Simulation summary

Calculations on Ba2SnTeSe5 in Cmc2_1 with HSE06 yield a computed SOC-corrected band gap of 0.00 eV.
Calculations on Y2Pt5Ga in I4mm with r²SCAN yield a computed SOC-corrected band gap of 0.00 eV.
Calculations on La2Ni4GeSb3 in P-4m2 with r²SCAN yield a computed SOC-corrected band gap of 0.00 eV.
With r²SCAN, we obtain for La2MgIr3Al4 in P-4m2 a computed SOC-corrected band gap of 0.00 eV.